According to HSE06 on r2SCAN geometries, an O atom (bonded to 2 In and 1 Ga; 2.49 Å from the defect) at interstitial H (charge -1; as H on metal; nearest metals Zn at 1.7 Å, Zn at 1.7 Å, Ga at 2.2 Å, In at 2.8 Å and In at 3.0 Å) in a-InGaZnO<sub>4</sub> (remark: such values missed their lab check; a learned potential made the glass; usually not the lowest form at this charge) has a nuclear quadrupole coupling constant C_Q of ¹⁷O of 5.07 MHz.